{"compound": "bare TiN(100) surface", "system": "C atom (in C2H5; bonded to 3 H and C) of the adsorbed product of the step GaEt3 → GaEt2* + Et*, surface concentration Γ = 0.86 nm⁻²", "method": "RPBE ΔSCF on r2SCAN+rVV10 geometries", "remark": "its lab check passed, but had no case like this; the product may have lower forms", "C 1s binding energy (referenced to the Fermi level, calibrated to one measured line) [eV]": 285.09}
{"compound": "amorphous Ga-Zn oxide (Ga:Zn = 1:2)", "system": "O atom (bonded to 3 Zn; to 4 Zn without the defect; 3.97 Å from the defect) at an O vacancy with one H 3.9 Å away (charge -1; as H on metal; the missing O was bonded to 1 Ga and 3 Zn; the metals nearest to the vacant site are Zn at 1.5 Å, Zn at 1.6 Å, Zn at 1.8 Å, Zn at 2.0 Å and Zn at 3.3 Å)", "method": "HSE06 on r2SCAN geometries", "remark": "such values missed their lab check; a learned potential made the glass; metals trap two of the electrons, and in HSE06 such forms are almost never as stable as charge +1", "¹⁷O quadrupolar coupling constant C_Q [MHz]": 4.46}
{"compound": "gaseous Hf(OSiH2OSiH2(cyclo[C(CH3)CHCHCHCH]))(CH3O)(MeCp)(CH3)", "method": "ωB97X-D3(BJ)", "permanent electric dipole moment (μ) [D]": 2.16}
{"compound": "amorphous phase of In-Ga-Zn-O with 3:2:1 cation stoichiometry", "system": "O atom (bonded to 2 Ga and 1 Zn; 2.56 Å from the defect) at interstitial H (charge -1; as a hydroxyl; nearest metals Zn at 2.4 Å, Ga at 2.4 Å, Ga at 2.5 Å, Ga at 2.7 Å and In at 2.9 Å)", "method": "DFT (r2SCAN)", "remark": "such values missed their lab check; a learned potential made the glass; metals trap two of the electrons, and in HSE06 such forms are almost never as stable as charge +1; includes a lasting rearrangement of the glass", "¹⁷O quadrupolar coupling constant C_Q [MHz]": 5.80, "η (EFG)": 0.42}
{"compound": "monoclinic ZrO₂", "system": "Ti-for-Zr substitution (TiZr), total magnetic moment 0 μB for q = 0 and 1 μB for q = -1", "method": "DFT (r2SCAN)", "remark": "from an extrapolated curve; such values missed their lab check", "relaxation energy in charge state -1, from the equilibrium geometry of charge state 0 [eV]": 0.82, "mean number of phonons emitted (Huang–Rhys factor) on relaxing in charge state -1 from the charge 0 geometry": 14}
{"compound": "short-circuited SrNbO₃(001)/wurtzite GaN(0001)/SrNbO₃(001) capacitor with SrO-terminated electrodes", "system": "8 cation planes thick, cubic perovskite SrNbO3 strained to fit the film, abrupt single-domain model, at the interface that the polarization points away from", "method": "r2SCAN+rVV10", "remark": "not checked against measurements; an electrode reconstructed", "number of contacts per unit area between film N and electrode Sr atoms [per nm²]": 17.7, "length of the shortest contact between nitrogen in the film and strontium in the electrode [angstrom]": 2.43, "average N(film)–Sr(electrode) contact distance [angstrom]": 2.63, "number of contacts per unit area between film Ga and electrode Sr atoms [per nm²]": 17.7, "length of the shortest contact between gallium in the film and strontium in the electrode [angstrom]": 2.82, "average Ga(film)–Sr(electrode) contact distance [angstrom]": 3.21}
{"compound": "amorphous phase of In-Ga-Zn-O with 1:4:1 cation stoichiometry", "system": "O atom (bonded to 1 Ga and 3 Zn; to 1 Ga and 2 Zn without the defect; 2.59 Å from the defect) at an O vacancy holding two H (charge 0; as two H on metals; the missing O was bonded to 1 In, 1 Ga and 1 Zn; nearest metals Zn at 2.1 Å, Ga at 2.2 Å, In at 2.6 Å, Ga at 2.8 Å and Zn at 3.1 Å)", "method": "DFT (r2SCAN)", "remark": "not checked against measurements; a learned potential made the glass; with the core hole its sign may differ", "O 1s binding energy shift in the initial-state approximation, relative to the O mean in the pristine film [eV]": 0.29, "change in the atom's initial-state O 1s binding energy on introducing the defect [eV]": 0.36}
{"compound": "step from cyclo[CCCH₂CH₂CH(O)CCH₂CH]* and O* (initial state) to cyclo[CCCH₂CH₂CH(O)CCHCH]* and OH* (final state) on the Ir(100) facet", "method": "harmonic transition-state theory on optB88-vdW//rev-vdW-DF2", "remark": "the same calculation in rev-vdW-DF2 missed its lab check on barriers", "log10 of the forward rate constant in site⁻¹ s⁻¹ at 200 °C and unit coverages": 2.2, "log10 of the forward rate constant in site⁻¹ s⁻¹ at 300 °C and unit coverages": 4.1, "log10 of the forward rate constant in site⁻¹ s⁻¹ at 400 °C and unit coverages": 5.4, "log10 of the reverse rate coefficient in s⁻¹ per surface site at 300 °C, for unit coverages of the reacting species": 2.7}
{"compound": "TiC", "space_group": "Fm-3m, No. 225", "system": "vacancy-assisted In migration, substitutional on the C site, paired with a C vacancy, chemical potentials limited by the elemental phases or spontaneous vacancy formation, competing compounds neglected", "method": "optB86b-vdW on r2SCAN geometries", "remark": "the same calculation in r2SCAN missed its lab check; diffusion in real samples may be far faster", "diffusion activation energy at the equilibrium vacancy concentration under Ti-rich conditions [eV]": 2.98, "diffusion activation energy at the equilibrium vacancy concentration under C-rich conditions [eV]": 3.85}
{"compound": "diamond (C)", "system": "S–S defect pair (SC–SC), charge +1, spin 1/2, about C2h symmetry, nucleus: C with 4 C at 1.52 to 1.55 Å, 3.91 Å from the atom with the most spin, mean of 4 alike", "method": "hybrid DFT (HSE06)", "isotropic ¹³C hyperfine coupling constant [MHz]": 6.88, "dipolar ¹³C hyperfine coupling constant T (A∥ = a_iso + 2T) [MHz]": 0.69, "Voronoi spin population of the atom [electrons]": 0.006, "atomic s spin population ρs (PAW sphere) [electrons]": 0.001, "p contribution to the site's PAW-sphere spin magnetisation [electrons]": 0.002}
{"compound": "gaseous FeCpMe(CO)2⁺", "system": "doublet, cation of: dicarbonyl(cyclopentadienyl)(methyl)iron", "method": "ωB97X-D3(BJ)", "cyclopentadienyl ligand spin population from Hirshfeld analysis": -0.02, "Hirshfeld spin population ρs(CH₃)": 0.00, "lowest integrated Hirshfeld spin density on a single carbonyl ligand": -0.02, "max. Hirshfeld spin population per carbonyl ligand": 0.01}
{"compound": "Al₃Y", "space_group": "P6₃/mmc, No. 194", "system": "vacancy–C defect pair (V_Al–Cᵢ)", "method": "DFT-PBEsol", "remark": "not checked against measurements; probably only metastable against splitting into two defects", "formation energy relative to the most stable C site in the extreme Al-rich limit, where a native defect has zero formation energy [eV]": 2.15, "formation energy relative to the most stable C site in the extreme Y-rich limit, where a native defect has zero formation energy [eV]": 1.13, "ΔEf relative to the most stable C site (midpoint chemical potentials) [eV]": 1.64}